DFT results

r²SCAN run on LaMgCuSi2 [I-4m2] finished: closest Si–Si contact distance = 2.39 Å, Cu–Si nearest-neighbor distance = 2.57 Å, Mg–Si nearest-neighbor distance = 2.57 Å, La–Si nearest-neighbor distance = 3.23 Å
r²SCAN run on TlSrF5 [C2/c] finished: Tl–F nearest-neighbor distance = 2.09 Å, Sr–F nearest-neighbor distance = 2.38 Å
r²SCAN+U run on Na2YPuO6 [R3] finished: Pu–O nearest-neighbor distance = 2.00 Å, Y–O nearest-neighbor distance = 2.23 Å, Na–O nearest-neighbor distance = 2.34 Å
r²SCAN run on V3Ru2Pt3 [Immm, #71] finished: V–Ru nearest-neighbor distance = 2.51 Å, V–Pt nearest-neighbor distance = 2.67 Å, closest Pt–Pt contact distance = 2.71 Å
r²SCAN+rVV10 run on Fr2PBr5 [I4mm, #107] finished: P–Br nearest-neighbor distance = 2.27 Å, Fr–Br nearest-neighbor distance = 3.75 Å
r²SCAN run on V2Co3Ga2 [R-3m, #166] finished: V–Co nearest-neighbor distance = 2.33 Å, Co–Ga nearest-neighbor distance = 2.49 Å
r²SCAN+U run on AmMoO4 [C2/c, #15] finished: Mo–O nearest-neighbor distance = 1.86 Å, Am–O nearest-neighbor distance = 2.38 Å
r²SCAN run on Ti2RhPdCu2Al2 [P-4m2, #115] finished: Ti–Cu nearest-neighbor distance = 2.61 Å, Ti–Rh nearest-neighbor distance = 2.61 Å, Cu–Al nearest-neighbor distance = 2.63 Å, Rh–Al nearest-neighbor distance = 2.63 Å, Pd–Al nearest-neighbor distance = 2.64 Å
r²SCAN run on La6MgAl5 [Cmmm] finished: La–Al nearest-neighbor distance = 3.26 Å, La–Mg nearest-neighbor distance = 3.36 Å
r²SCAN run on Rb2U3IrO12 [R-3m, #166] finished: Ir–O nearest-neighbor distance = 1.97 Å, U–O nearest-neighbor distance = 2.01 Å, Rb–O nearest-neighbor distance = 3.37 Å
r²SCAN+U run on Ba2CuMn(P2O7)2 [P1, #1] finished: P–O nearest-neighbor distance = 1.48 Å, Cu–O nearest-neighbor distance = 1.95 Å, Mn–O nearest-neighbor distance = 2.06 Å, Ba–O nearest-neighbor distance = 2.68 Å
r²SCAN run on La6ScGe2S14 [P3] finished: Ge–S nearest-neighbor distance = 2.19 Å, Sc–S nearest-neighbor distance = 2.59 Å, La–S nearest-neighbor distance = 2.91 Å